Simulation summary

Within r²SCAN, Ta diffusion along the coincidence interface of Ir(111) with Ti-terminated TiN(111) (matched at 16:13 surface cells, rotated by 13.9°, TiN strained by 0.8% and 0.8%) (remark: this method missed its lab check; an idealized interface; metastable, as the host can rebuild around the defect) is found to have an E$_m$ of the substitutional Ta–Ir vacancy pair along [-101] of 2.93 eV and an E$_m$ of the substitutional Ta–Ir vacancy pair along [1-21] of 2.93 eV.